Simulation summary

Crystal & Symmetry & System & Theory & Result & experimental value \\
\hline
Ruddlesden-Popper Sr2TiO4 & I4/mmm & - & r²SCAN+rVV10 & E_form -3.4 eV per atom & formation enthalpy -2287.4 kJ/mol (298 K) \\
Mn2B3 & Cmcm & - & r2SCAN & V/N 8 Å³ per atom & - \\
SrB2O4 (strontium metaborate) & Pbcn & - & HSE06 with spin-orbit coupling where it matters, at 300 K & HSE06 hole DOS mass 5.21 m₀ & - \\
RhTe2 & Pa-3 & (100) surface & PBEsol & electron work function 4.5 eV & - \\